| Crystal | Case | Method | Remark | Lattice const. (fixed to the 1L value) [Å] | Change in the electrostatic potential step (top vacuum minus bottom vacuum) [mV] | Switchable 2D sheet polarization (half the size of the change in dipole per area normal to the plane) [pC/m] | Sliding activation barrier Ea [meV per unit cell] | Lateral sliding barrier divided by the in-plane cell area [meV Å⁻²] | max. interlayer shear stress [MPa] |
|---|---|---|---|---|---|---|---|---|---|
| antiparallel SnSe2 bilayer undergoing an interlayer translation from the AbC AcB to the AbC BaC registry | out-of-plane pressure of 1 GPa, stacking labeled bottom to top, anions in uppercase | LDA | not checked against measurements | 3.771 | -93.1 | 0.412 | 44.64 | 3.624 | 835 |